LDA predicts that CuSc2O in R3m, #160 ((0001)-plane biaxial strain: -3%) has a volume of 13.2 A^3/atom.
PET-OMat-S (machine-learned potential) predicts that PdPt in R-3m, #166 has a volume of 15.4 A^3/atom.
r2SCAN gives ZrCuAg in P4/nmm, #129 a volume of 17.3 A^3/atom.
HSE06 gives AgSc4AlSe8 in P-42m, #111 a volume of 29.4 A^3/atom.
r²SCAN+SOC predicts that BaCaIr2Ge6 in Amm2 (at 12 GPa) has a volume of 18.4 A^3/atom.
r2SCAN gives Co2Fe3 in C2/m, #12 a volume of 11.4 A^3/atom.
PET-OMat-S (machine-learned potential) gives NiCuP2 in P-3m1, #164 a volume of 13.5 A^3/atom.
LDA gives Ti2Al in P63/mmc, #194 a volume of 15.6 A^3/atom.